{"formula": "monoclinic ZrO₂", "case": "oxygen–hafnium complex (Oᵢ–Hf_Zr), charge state -2", "xc": "DFT-r2SCAN", "remark": "such values missed their lab check", "initial-state O 1s core-level binding energy shift relative to the pristine crystal for an atom 3.1 Å from the defect center [eV]": -0.43, "initial-state O 1s core-level binding energy shift relative to the pristine crystal for an atom 3.2 Å from the defect center [eV]": -0.53, "initial-state O 1s core-level binding energy shift relative to the pristine crystal for an atom 3.3 Å from the defect center [eV]": -0.36, "initial-state O 1s core-level binding energy shift relative to the pristine crystal for an atom 3.5 Å from the defect center [eV]": -0.25, "initial-state O 1s core-level binding energy shift relative to the pristine crystal for an atom 3.6 Å from the defect center [eV]": -0.17, "initial-state O 1s core-level binding energy shift relative to the pristine crystal for an atom 3.7 Å from the defect center [eV]": -0.55}
{"formula": "monoclinic HfO₂", "case": "copper–nitrogen complex (Cuᵢ–N_O), +2 charge state, on the oxygen site with 3 hafnium neighbors between 2.04 and 2.14 Å", "xc": "DFT-r2SCAN", "remark": "such values missed their lab check", "initial-state O 1s core-level binding energy shift relative to the pristine crystal for an atom 3.1 Å from the defect center [eV]": 0.42, "initial-state O 1s core-level binding energy shift relative to the pristine crystal for an atom 3.7 Å from the defect center [eV]": 0.44, "initial-state O 1s core-level binding energy shift relative to the pristine crystal for an atom 3.8 Å from the defect center [eV]": 0.56, "initial-state O 1s core-level binding energy shift relative to the pristine crystal for an atom 4.4 Å from the defect center [eV]": 0.61, "initial-state O 1s core-level binding energy shift relative to the pristine crystal for an atom 5.2 Å from the defect center [eV]": 0.58}